According to DFT (r2SCAN), pseudocubic Si₃P₄ (#215) (at 600 K) has a median free path (heat carriers) of 51 nm, a median speed (heat carriers) of 3.7 km/s and a median lifetime (heat carriers) of 12 ps.

According to DFT (r2SCAN), Nb2 O5 (#19) (at 600 K) has a median free path (heat carriers) of 8.1 nm, a median speed (heat carriers) of 2.5 km/s and a median lifetime (heat carriers) of 3.2 ps.

At the DFT (r2SCAN) level, B1 Cu2 In1 S4 (#82) (at 300 K) shows a median free path (heat carriers) of 64 nm, a median speed (heat carriers) of 2.5 km/s and a median lifetime (heat carriers) of 23 ps.

At the r2SCAN+rVV10 level, F2 O2 W1 (#63) (at 300 K) shows a median free path (heat carriers) of 8.4 nm, a median speed (heat carriers) of 2.8 km/s and a median lifetime (heat carriers) of 2.5 ps.

At the r2SCAN+rVV10 level, K1 Na1 Te1 (#62) (at 300 K) shows a median free path (heat carriers) of 20 nm, a median speed (heat carriers) of 1.7 km/s and a median lifetime (heat carriers) of 11 ps.

According to DFT (r2SCAN), In1 La2 O7 Sb1 (#74) (at 600 K) has a median free path (heat carriers) of 19 nm, a median speed (heat carriers) of 3.1 km/s and a median lifetime (heat carriers) of 4.3 ps.

At the DFT (r2SCAN) level, CeEr3S6 (P21/m) (at 600 K) shows a median free path (heat carriers) of 18 nm, a median speed (heat carriers) of 2.2 km/s and a median lifetime (heat carriers) of 8.6 ps.

At the DFT (r2SCAN) level, Cu1 Ge4 O12 Yb2 (#2) (at 300 K) shows a median free path (heat carriers) of 31 nm, a median speed (heat carriers) of 2.6 km/s and a median lifetime (heat carriers) of 12 ps.

At the DFT (r2SCAN) level, Cs8 O19 Ta6 (#87) (at 300 K) shows a median free path (heat carriers) of 7.5 nm, a median speed (heat carriers) of 1.3 km/s and a median lifetime (heat carriers) of 6.4 ps.

At the r2SCAN+rVV10 level, O1 Pb1 (#62) (at 300 K) shows a median free path (heat carriers) of 9.6 nm, a median speed (heat carriers) of 1.8 km/s and a median lifetime (heat carriers) of 6.0 ps.

At the r2SCAN+rVV10 level, TlSbO2 (C2/c) (at 300 K) shows a median free path (heat carriers) of 13 nm, a median speed (heat carriers) of 1.7 km/s and a median lifetime (heat carriers) of 11 ps.

At the r2SCAN+U level, MgFeIrO6 (P-31c) (at 300 K) shows a median free path (heat carriers) of 38 nm, a median speed (heat carriers) of 3.1 km/s and a median lifetime (heat carriers) of 10 ps.